| formula | space group | theory | remark | net magnetic moment [μB/atom] |
|---|---|---|---|---|
| InZrRu2 | Fm-3m | DFT (PBEsol) | - | 0.00 |
| CrRbH3 | P63/mmc | DFT (r2SCAN) | - | 0.00 |
| ScVNiAl | F-43m | DFT (r2SCAN) | - | 0.75 |
| ScHo3S6 | R-3 | r2SCAN+rVV10 | 4f moments left out | 0.00 |
| La2MgHfO6 | P21/c | DFT (r2SCAN) | - | 0.00 |
| CrPdRbF6 | F-43m | DFT (r2SCAN) | - | 0.56 |
| Ta3Ba2KO10 | I4mm | DFT (r2SCAN) | - | 0.00 |
| T2-Al2MgC2 | - | hybrid DFT (HSE06) | - | 0.00 |